{"formula": "tetragonal KBiTi2O6", "sg": "#123", "xc": "DFT-PBEsol", "remark": "doubtful", "me* [m0]": 0.69}
{"formula": "monoclinic Ge15Si", "sg": "#6", "case": "under 2 GPa pressure", "xc": "Tersoff (force field)", "volume per atom [Å³/atom]": 21.9}
{"formula": "AgLiCl2", "sg": "R-3m", "xc": "LAK", "remark": "doubtful: it includes the strain energy of another functional's geometry", "E_form [eV per atom]": -1.46}
{"formula": "cubic Cs2SeBr6 (cesium hexabromoselenate)", "sg": "#225", "case": "+1% isotropic strain within the (001) plane", "xc": "DFT-PBEsol", "remark": "without LO-TO splitting", "ω_max(Γ) [cm^-1]": 217}